Computed values

When polar orthorhombic (Pca21) HfO2 with Mg on 3.12% of the cation sites and compensating vacancies on 1.56% of the O sites ((111) film at +1% biaxial strain, one quasi-random Hf31MgO63 cell, uniform polarization reversal with oxygen crossing the cation planes, through Pbcm) is calculated with LDA (remark: not checked against measurements), the energy barrier to polarisation reversal, ΔEb is 164.2 meV per formula unit, the energy of the switched state relative to the initial state, with the dopant sites unchanged is -0.6 meV per formula unit and the spontaneous polarization Ps (half the switched charge along c) is 67.5 μC cm⁻². We ran r2SCAN+rVV10 on Hf₀.₅Zr₀.₅O₂:Ca (Pca2₁, 3.12% cation-site substitution, 1.56% of O sites vacant for charge balance) (uniform switching with polar-spacer interchange, (111) film, ε_biax = -3%, one quasirandom Zr₁₆Hf₁₅CaO₆₃ cell) (remark: not checked against measurements) and found that its energy barrier to polarisation reversal, ΔEb is 35.0 meV per formula unit, its energy of the switched state relative to the initial state, with the dopant sites unchanged is 31.6 meV per formula unit, its spontaneous polarization Ps (half the switched charge along c) is 51.3 μC cm⁻² and its out-of-plane spontaneous polarization is 31.0 μC cm⁻². When Pca21-phase HfO₂ doped with 3.12% La and 3.12% Gd (cation-site basis) and containing 1.56% compensating O vacancies (O-site basis) (stress-free, single Hf₃₀LaGdO₆₃ special quasirandom structure, collective polarization reversal through the nonpolar tetragonal intermediate) is calculated with r²SCAN (remark: not checked against measurements; the tetragonal structure is distorted), the energy barrier to polarisation reversal, ΔEb is 64.4 meV per formula unit, the energy of the switched state relative to the initial state, with the dopant sites unchanged is 31.3 meV per formula unit and the spontaneous polarization Ps (half the switched charge along c) is 46.9 μC cm⁻². We ran r²SCAN on wurtzite AlN alloyed with Er at 50% of the cation sites (cell relaxed to zero stress, single Al₂₄Er₂₄N₄₈ SQS, all units switched together via the layered hexagonal phase) (remark: not checked against measurements) and found that its energy barrier to polarisation reversal, ΔEb is 146.1 meV per formula unit, its energy of the switched state relative to the initial state, with the dopant sites unchanged is 11.1 meV per formula unit and its spontaneous polarization Ps (half the switched charge along c) is 88.4 μC cm⁻². We ran LDA on polar orthorhombic (Pca21) Hf0.5Zr0.5O2 with Al on 6.25% of the cation sites and compensating vacancies on 1.56% of the O sites ((001) film at -1% biaxial strain, one quasi-random Hf15Zr15Al2O63 cell, uniform polarization reversal with the polar and spacer layers swapping roles) (remark: not checked against measurements) and found that its energy barrier to polarisation reversal, ΔEb is 36.3 meV per formula unit, its energy of the switched state relative to the initial state, with the dopant sites unchanged is 29.4 meV per formula unit and its spontaneous polarization Ps (half the switched charge along c) is 47.2 μC cm⁻². When wurtzite-type Al₀.₆₇Sc₀.₃₃N containing O at 6.25% of anion sites and charge-balancing cation vacancies at 2.08% of cation sites (cell relaxed to zero stress, single Al₃₁Sc₁₆N₄₅O₃ SQS, all units switched together via the layered hexagonal phase) is calculated with GGA-PBEsol (remark: not checked against measurements), the energy barrier to polarisation reversal, ΔEb is 62.7 meV per formula unit and the energy of the switched state relative to the initial state, with the dopant sites unchanged is 8.1 meV per formula unit. When polar orthorhombic ZrO₂ (space group Pca2_1) with 3.12% of the cations replaced by Sc and 3.12% by Ta (zero external stress, single Zr₃₀ScTaO₆₄ SQS cell, concerted ferroelectric switching by O migration across the cation layers via Pbcm) is calculated with r²SCAN (remark: not checked against measurements), the energy barrier to polarisation reversal, ΔEb is 142.7 meV per formula unit, the energy of the switched state relative to the initial state, with the dopant sites unchanged is -0.3 meV per formula unit and the spontaneous polarization Ps (half the switched charge along c) is 68.3 μC cm⁻². When wurtzite GaN with Nd on 4.17% of the cation sites (stress-free, one quasi-random Ga46Nd2N48 cell, uniform polarization reversal through the layered hexagonal structure) is calculated with r2SCAN+rVV10 (remark: not checked against measurements), the energy barrier to polarisation reversal, ΔEb is 464.8 meV per formula unit, the energy of the switched state relative to the initial state, with the dopant sites unchanged is 0.0 meV per formula unit and the spontaneous polarization Ps (half the switched charge along c) is 131.0 μC cm⁻². We ran r²SCAN on polar orthorhombic (Pca21) Hf0.5Zr0.5O2 with Sc on 6.25% of the cation sites and compensating vacancies on 1.56% of the O sites ((001) film at 0% biaxial strain, one quasi-random Hf15Zr15Sc2O63 cell, uniform polarization reversal through the tetragonal structure) (remark: not checked against measurements) and found that its energy barrier to polarisation reversal, ΔEb is 50.5 meV per formula unit, its energy of the switched state relative to the initial state, with the dopant sites unchanged is 6.5 meV per formula unit and its spontaneous polarization Ps (half the switched charge along c) is 48.4 μC cm⁻². We ran r²SCAN on polar orthorhombic (Pca21) ZrO2 with C on 3.12% of the cation sites (stress-free, one quasi-random Zr31CO64 cell, uniform polarization reversal through the tetragonal structure) (remark: not checked against measurements) and found that its energy barrier to polarisation reversal, ΔEb is 78.6 meV per formula unit, its energy of the switched state relative to the initial state, with the dopant sites unchanged is 0.0 meV per formula unit and its spontaneous polarization Ps (half the switched charge along c) is 49.4 μC cm⁻². We ran r2SCAN+rVV10 on polar o-Hf₀.₅Zr₀.₅O₂ with 6.25% of the cations replaced by Ti ((111) film, εxx = εyy = -2%, single SQS cell (Hf₁₅Zr₁₅Ti₂O₆₄), lowest unconstrained switching pathway found, 32 f.u. switched) (remark: not checked against measurements) and found that its energy barrier to polarisation reversal, ΔEb is 25.1 meV per formula unit. We ran GGA-PBEsol on polar orthorhombic (Pca21) HfO2 with Al on 6.25% of the cation sites and compensating vacancies on 1.56% of the O sites ((111) film at 0% biaxial strain, one quasi-random Hf30Al2O63 cell, uniform polarization reversal through the tetragonal structure) (remark: not checked against measurements; the tetragonal structure is distorted) and found that its energy barrier to polarisation reversal, ΔEb is 51.8 meV per formula unit, its energy of the switched state relative to the initial state, with the dopant sites unchanged is 34.0 meV per formula unit and its spontaneous polarization Ps (half the switched charge along c) is 45.3 μC cm⁻². We ran r²SCAN on polar o-HfO₂ with 3.12% of the cations replaced by Sn (cell relaxed to zero stress, single Hf₃₁SnO₆₄ SQS, lowest-energy polarization inversion path found with no imposed uniformity, 32 f.u.) (remark: not checked against measurements) and found that its energy barrier to polarisation reversal, ΔEb is 65.4 meV per formula unit. When wurtzite AlN alloyed with B at 20.8% of the cation sites (cell relaxed to zero stress, single Al₃₈B₁₀N₄₈ SQS, lowest-energy polarization inversion path found with no imposed uniformity, 48 f.u.) is calculated with HSE06 on r2SCAN+rVV10 geometries (remark: not checked against measurements), the energy barrier to polarisation reversal, ΔEb is 84.5 meV per formula unit. When polar o-HfO₂ with 6.25% of the cations replaced by Si ((001) film with εxx = εyy = -1% in the film plane, one Hf₃₀Si₂O₆₄ SQS supercell, all polar units switched together via the tetragonal phase) is calculated with r²SCAN (remark: not checked against measurements; the tetragonal structure is distorted), the energy barrier to polarisation reversal, ΔEb is 49.0 meV per formula unit, the energy of the switched state relative to the initial state, with the dopant sites unchanged is 12.1 meV per formula unit and the spontaneous polarization Ps (half the switched charge along c) is 44.6 μC cm⁻². We ran r2SCAN+rVV10 on wurtzite GaN alloyed with Sc at 45.8% of the cation sites (cell relaxed to zero stress, single Ga₂₆Sc₂₂N₄₈ SQS, all units switched together via the layered hexagonal phase) (remark: not checked against measurements) and found that its energy barrier to polarisation reversal, ΔEb is 107.5 meV per formula unit and its energy of the switched state relative to the initial state, with the dopant sites unchanged is -1.8 meV per formula unit. When wurtzite Al₀.₇₅Sc₀.₂₅N alloyed with Y at 8.33% of the cation sites ((0001) film, εxx = εyy = -3%, single SQS cell (Al₃₂Sc₁₂Y₄N₄₈), lowest unconstrained switching pathway found, 48 f.u. switched) is calculated with GGA-PBEsol (remark: not checked against measurements), the energy barrier to polarisation reversal, ΔEb is 66.1 meV per formula unit. We ran r2SCAN+rVV10 on orthorhombic Pca2₁ ZrO₂ with Si on 6.25% of cation sites, the dopants ordered in consecutive neighbouring cation planes perpendicular to the polar phase's b axis (Zr₃₀Si₂O₆₄ simulation cell under stress-free conditions, homogeneous 180° switching through the Pbcm structure with oxygen crossing the metal-atom planes) (remark: not checked against measurements) and found that its energy barrier to polarisation reversal, ΔEb is 184.3 meV per formula unit, its energy of the switched state relative to the initial state, with the dopant sites unchanged is 0.0 meV per formula unit and its spontaneous polarization Ps (half the switched charge along c) is 80.3 μC cm⁻². When wurtzite AlN alloyed with Gd at 8.33% of the cation sites (-3% biaxially strained (0001) film, disorder represented by a single Al₄₄Gd₄N₄₈ SQS, concerted polarization flip through the flat-layered hexagonal structure) is calculated with HSE06 on r2SCAN+rVV10 geometries (remark: not checked against measurements), the energy barrier to polarisation reversal, ΔEb is 634.1 meV per formula unit. When wurtzite GaN alloyed with Lu at 16.7% of the cation sites ((0001) film, εxx = εyy = 0%, single SQS cell (Ga₄₀Lu₈N₄₈), lowest unconstrained switching pathway found, 48 f.u. switched) is calculated with HSE06 on r2SCAN+rVV10 geometries (remark: not checked against measurements), the energy barrier to polarisation reversal, ΔEb is 94.0 meV per formula unit. We ran LDA on wurtzite GaN alloyed with Y at 16.7% of the cation sites ((0001) film, εxx = εyy = +1%, single SQS cell (Ga₄₀Y₈N₄₈), lowest unconstrained switching pathway found, 48 f.u. switched) (remark: not checked against measurements) and found that its energy barrier to polarisation reversal, ΔEb is 86.9 meV per formula unit. When Hf₀.₅Zr₀.₅O₂:Lu (Pca2₁, 12.5% cation-site substitution, 3.12% of O sites vacant for charge balance) (stress-free boundary conditions, one quasirandom Hf₁₄Zr₁₄Lu₄O₆₂ simulation cell, whole-cell polarization switching that swaps polar and spacer layers) is calculated with HSE06 on r2SCAN+rVV10 geometries (remark: not checked against measurements), the energy barrier to polarisation reversal, ΔEb is 38.4 meV per formula unit. When polar orthorhombic (Pca21) ZrO2 with Ti on 6.25% of the cation sites ((111) film at -2% biaxial strain, one quasi-random Zr30Ti2O64 cell, uniform polarization reversal with oxygen crossing the cation planes, through Pbcm) is calculated with r2SCAN+rVV10 (remark: not checked against measurements), the energy barrier to polarisation reversal, ΔEb is 98.8 meV per formula unit, the energy of the switched state relative to the initial state, with the dopant sites unchanged is -3.8 meV per formula unit, the spontaneous polarization Ps (half the switched charge along c) is 65.2 μC cm⁻² and the out-of-plane spontaneous polarization is 38.9 μC cm⁻². When wz-ZnO:Na,Sc with 4.17% Na and 4.17% Sc as percentages of all cation sites (cell relaxed to zero stress, single Zn₄₄Na₂Sc₂O₄₈ SQS, lowest-energy polarization inversion path found with no imposed uniformity, 48 f.u.) is calculated with r2SCAN+rVV10 (remark: not checked against measurements), the energy barrier to polarisation reversal, ΔEb is 61.1 meV per formula unit. We ran GGA-PBEsol on Hf₀.₅Zr₀.₅O₂:Y (Pca2₁, 6.25% cation-site substitution, 1.56% of O sites vacant for charge balance) ((001) film, εxx = εyy = +2%, single SQS cell (Hf₁₅Zr₁₅Y₂O₆₃), lowest unconstrained switching pathway found, 32 f.u. switched) (remark: not checked against measurements; the path passes a structure below both polar states; may be too low; its saddle is one of uniform reversal) and found that its energy barrier to polarisation reversal, ΔEb is 10.6 meV per formula unit. We ran GGA-PBEsol on polar orthorhombic (Pca21) ZrO2 with Mg on 3.12% of the cation sites and compensating vacancies on 1.56% of the O sites ((001) film at -1% biaxial strain, one quasi-random Zr31MgO63 cell, uniform polarization reversal with the polar and spacer layers swapping roles) (remark: not checked against measurements) and found that its energy barrier to polarisation reversal, ΔEb is 42.5 meV per formula unit, its energy of the switched state relative to the initial state, with the dopant sites unchanged is 22.0 meV per formula unit and its spontaneous polarization Ps (half the switched charge along c) is 53.2 μC cm⁻². We ran r2SCAN+rVV10 on Pca21-phase HfO₂ doped with 6.25% La and 3.12% Ce (cation-site basis) and containing 1.56% compensating O vacancies (O-site basis) (stress-free, single Hf₂₉La₂CeO₆₃ special quasirandom structure, collective polarization reversal through the nonpolar tetragonal intermediate) (remark: not checked against measurements; the tetragonal structure is distorted) and found that its energy barrier to polarisation reversal, ΔEb is 65.3 meV per formula unit, its energy of the switched state relative to the initial state, with the dopant sites unchanged is 36.2 meV per formula unit and its spontaneous polarization Ps (half the switched charge along c) is 46.4 μC cm⁻². We ran LDA on polar o-ZrO₂ co-doped with cation-site Y (12.5%) and anion-site F (6.25%) (zero external stress, single Zr₂₈Y₄O₆₀F₄ SQS cell, concerted ferroelectric switching by O migration across the cation layers via Pbcm) (remark: not checked against measurements) and found that its energy barrier to polarisation reversal, ΔEb is 130.3 meV per formula unit, its energy of the switched state relative to the initial state, with the dopant sites unchanged is 1.8 meV per formula unit and its spontaneous polarization Ps (half the switched charge along c) is 63.4 μC cm⁻². When oxygen-deficient, lanthanum-doped HfO₂ in the polar Pca21 structure (compensating vacancies on 1.56% of O sites, dopants on 6.25% of cation sites and filling adjacent cation layers one by one along the c axis) (stress: 0, cell: Hf₃₀La₂O₆₃, polarization reversal path: lowest found without constraints, formula units switched: 32) is calculated with LDA (remark: not checked against measurements), the energy barrier to polarisation reversal, ΔEb is 48.5 meV per formula unit. When polar orthorhombic (Pca21) Hf0.5Zr0.5O2 with uncompensated vacancies on 1.56% of the O sites (stress-free, one quasi-random Hf16Zr16O63 cell, uniform polarization reversal with the polar and spacer layers swapping roles) is calculated with LDA (remark: not checked against measurements), the energy barrier to polarisation reversal, ΔEb is 56.5 meV per formula unit, the energy of the switched state relative to the initial state, with the dopant sites unchanged is 7.0 meV per formula unit and the spontaneous polarization Ps (half the switched charge along c) is 57.3 μC cm⁻². When polar orthorhombic (Pca21) ZrO2 with Gd on 6.25% of the cation sites and compensating vacancies on 1.56% of the O sites ((111) film at +2% biaxial strain, one quasi-random Zr30Gd2O63 cell, uniform polarization reversal with the polar and spacer layers swapping roles) is calculated with HSE06 on r2SCAN+rVV10 geometries (remark: not checked against measurements), the energy barrier to polarisation reversal, ΔEb is 10.4 meV per formula unit. We ran r²SCAN on polar orthorhombic (Pca21) HfO2 with Ca on 3.12% of the cation sites and compensating vacancies on 1.56% of the O sites ((111) film at -2% biaxial strain, one quasi-random Hf31CaO63 cell, lowest unconstrained path found for polarization reversal in 32 formula units) (remark: not checked against measurements) and found that its energy barrier to polarisation reversal, ΔEb is 28.9 meV per formula unit.